Computed values

Calculations on CaY2ScSe4 in P2/m with r²SCAN yield a colour CIELAB (L*) of 59, a colour CIELAB (a*) of 33, a colour CIELAB (b*) of 47 and a colour CIELAB (C*) of 58. With r²SCAN, we obtain for W<sub>2</sub>Ru<sub>5</sub>SiB<sub>2</sub> in P4/mbm a colour CIELAB (L*) of 78, a colour CIELAB (a*) of 1, a colour CIELAB (b*) of 1 and a colour CIELAB (C*) of 2. With r²SCAN, we obtain for delta-WN in P-6m2 a colour CIELAB (L*) of 83, a colour CIELAB (a*) of 7, a colour CIELAB (b*) of 25 and a colour CIELAB (C*) of 26. Calculations on Au<sub>3</sub>Ge<sub>2</sub>Sb<sub>2</sub> in C2/m with r²SCAN yield a colour CIELAB (L*) of 86, a colour CIELAB (a*) of 0.00, a colour CIELAB (b*) of 2 and a colour CIELAB (C*) of 2. Calculations on YPdAgSi<sub>2</sub> in I-4m2 with r²SCAN yield a colour CIELAB (L*) of 73, a colour CIELAB (a*) of 4, a colour CIELAB (b*) of 5 and a colour CIELAB (C*) of 7. With r²SCAN, we obtain for Ni2IrPdSi2 in P4mm a colour CIELAB (L*) of 76, a colour CIELAB (a*) of 1, a colour CIELAB (b*) of 1 and a colour CIELAB (C*) of 2. With r²SCAN, we obtain for Th in Im-3m a colour CIELAB (L*) of 90, a colour CIELAB (a*) of -2, a colour CIELAB (b*) of 0.00 and a colour CIELAB (C*) of 2. Calculations on Fe5Co3 in I4/mmm with r²SCAN yield a colour CIELAB (L*) of 78, a colour CIELAB (a*) of 1, a colour CIELAB (b*) of 1 and a colour CIELAB (C*) of 2. With r²SCAN, we obtain for Y<sub>2</sub>Ir<sub>4</sub>ZnSi<sub>3</sub> in P-4m2 a colour CIELAB (L*) of 78, a colour CIELAB (a*) of -1, a colour CIELAB (b*) of 1 and a colour CIELAB (C*) of 2. Calculations on Mg<sub>4</sub>Ni<sub>3</sub>In<sub>8</sub> in P-4m2 with r²SCAN yield a colour CIELAB (L*) of 88, a colour CIELAB (a*) of 2, a colour CIELAB (b*) of 0.00 and a colour CIELAB (C*) of 2. Calculations on Mg<sub>6</sub>RuTe<sub>2</sub> in P-62m with r²SCAN yield a colour CIELAB (L*) of 73, a colour CIELAB (a*) of -1, a colour CIELAB (b*) of 0.00 and a colour CIELAB (C*) of 1. Calculations on YNi<sub>4</sub>P<sub>2</sub> in R-3m with r²SCAN yield a colour CIELAB (L*) of 74, a colour CIELAB (a*) of 1, a colour CIELAB (b*) of 8 and a colour CIELAB (C*) of 8. Calculations on Cu2Sb-type MnFeAs with r²SCAN yield a colour CIELAB (L*) of 77, a colour CIELAB (a*) of 0.00, a colour CIELAB (b*) of 5 and a colour CIELAB (C*) of 5. Calculations on Rb<sub>2</sub>Te<sub>2</sub>Se<sub>3</sub> in C2/m with r²SCAN+rVV10 yield a colour CIELAB (L*) of 75, a colour CIELAB (a*) of -12, a colour CIELAB (b*) of 21 and a colour CIELAB (C*) of 24. With r²SCAN, we obtain for BaAgSn2 in Cmcm a colour CIELAB (L*) of 74, a colour CIELAB (a*) of -1, a colour CIELAB (b*) of 3 and a colour CIELAB (C*) of 3. With r²SCAN, we obtain for Th3Ge2 in P4/mbm a colour CIELAB (L*) of 82, a colour CIELAB (a*) of 0.00, a colour CIELAB (b*) of 6 and a colour CIELAB (C*) of 6. With r²SCAN, we obtain for CaMg<sub>2</sub>Ag in Cmcm a colour CIELAB (L*) of 86, a colour CIELAB (a*) of 0.00, a colour CIELAB (b*) of -7 and a colour CIELAB (C*) of 7. Calculations on Ni<sub>4</sub>AuZn<sub>3</sub> in Pmma with r²SCAN yield a colour CIELAB (L*) of 79, a colour CIELAB (a*) of 0.00, a colour CIELAB (b*) of 8 and a colour CIELAB (C*) of 8. With r²SCAN, we obtain for Ba3Cu11 in Immm a colour CIELAB (L*) of 80, a colour CIELAB (a*) of 0.00, a colour CIELAB (b*) of 6 and a colour CIELAB (C*) of 6. With r²SCAN, we obtain for BaNiCuSi in P-3m1 a colour CIELAB (L*) of 77, a colour CIELAB (a*) of 1, a colour CIELAB (b*) of 12 and a colour CIELAB (C*) of 12. Calculations on Ca<sub>2</sub>Pd<sub>3</sub>CuSb<sub>4</sub> in P-4m2 with r²SCAN yield a colour CIELAB (L*) of 64, a colour CIELAB (a*) of 20, a colour CIELAB (b*) of -5 and a colour CIELAB (C*) of 20. Calculations on LaSc2Cu9 in P63/mmc with r²SCAN yield a colour CIELAB (L*) of 80, a colour CIELAB (a*) of 4, a colour CIELAB (b*) of 13 and a colour CIELAB (C*) of 13. Calculations on MgGa4Al4 in I4/mmm with r²SCAN yield a colour CIELAB (L*) of 96, a colour CIELAB (a*) of 0.00, a colour CIELAB (b*) of 0.00 and a colour CIELAB (C*) of 0.00. Calculations on Mg<sub>6</sub>Ag<sub>5</sub>Sn in Immm with r²SCAN yield a colour CIELAB (L*) of 91, a colour CIELAB (a*) of -1, a colour CIELAB (b*) of 0.00 and a colour CIELAB (C*) of 1. Calculations on CrMnPd<sub>4</sub>Ga<sub>2</sub> in P4/mmm with r²SCAN yield a colour CIELAB (L*) of 80, a colour CIELAB (a*) of -3, a colour CIELAB (b*) of 6 and a colour CIELAB (C*) of 7. Calculations on SrZnGa3 in I4mm with r²SCAN yield a colour CIELAB (L*) of 81, a colour CIELAB (a*) of 2, a colour CIELAB (b*) of 4 and a colour CIELAB (C*) of 4. Calculations on SrPdZn<sub>3</sub> in Cmcm with r²SCAN yield a colour CIELAB (L*) of 90, a colour CIELAB (a*) of -1, a colour CIELAB (b*) of 5 and a colour CIELAB (C*) of 5. Calculations on CsCr<sub>3</sub>F<sub>9</sub> in P6/mmm with r²SCAN+U yield a colour CIELAB (L*) of 49, a colour CIELAB (a*) of 20, a colour CIELAB (b*) of 45 and a colour CIELAB (C*) of 49. Calculations on MnAuAl<sub>2</sub> in P4/mmm with r²SCAN yield a colour CIELAB (L*) of 79, a colour CIELAB (a*) of -3, a colour CIELAB (b*) of 9 and a colour CIELAB (C*) of 9. With r²SCAN, we obtain for Zr<sub>4</sub>BN in Imma a colour CIELAB (L*) of 75, a colour CIELAB (a*) of 4, a colour CIELAB (b*) of 10 and a colour CIELAB (C*) of 11. Calculations on Sr<sub>3</sub>Pd<sub>2</sub>In<sub>9</sub> in Immm with r²SCAN yield a colour CIELAB (L*) of 81, a colour CIELAB (a*) of 2, a colour CIELAB (b*) of 1 and a colour CIELAB (C*) of 2. With r²SCAN, we obtain for HfZr<sub>3</sub> in Imm2 a colour CIELAB (L*) of 84, a colour CIELAB (a*) of -2, a colour CIELAB (b*) of 2 and a colour CIELAB (C*) of 3.